DFT results

Within rev-vdW-DF2, SbB2N3 (R-3c) is found to have a lowest optical phonon frequency at Γ (imaginary shown as negative) of -225.1 cm⁻¹. Within Tersoff (force field), ordered Si0.5Ge0.5 (Pmm2) ((001) plane strained biaxially by -1.5%) is found to have a lowest optical phonon frequency at Γ (imaginary shown as negative) of 87.30 cm⁻¹.